First-principles data

Formula  Space group  Case  Functional  Result  experiment
LiAgZnSiSe4  I-4  -  HISS+SOC  calculated minimum direct band gap 2.664 eV; directionally averaged hole effective mass (harmonic mean) 0.829 m_e; Voigt–Reuss–Hill shear modulus 20.59 GPa; Young's modulus E in the Hill approximation 54.31 GPa; stiffness matrix element C11 70.15 GPa; stiffness matrix element C12 46.15 GPa  -
zirconium germanate  Cmmm  +0.8% equibiaxial strain in (010)  DD-r2SCANH  calculated minimum direct band gap 3.709 eV  -
BaPdS2O6  C2/c  -  GGA-PBEsol  calculated minimum direct band gap 1.618 eV  -
cadmium silicon phosphide chalcopyrite  -  -1.5% (001) biaxial strain, out-of-plane dimension fixed  LAK  calculated minimum direct band gap 1.967 eV  unstrained CdSiP2 (chalcopyrite, I-42d): smallest direct gap 2.65 eV (293 K, thermoreflectance)